Calculated properties

Rb3CrH6 in Fm-3m by HSE06 (remark: without LO-TO splitting) → top optical phonon 1579 cm⁻¹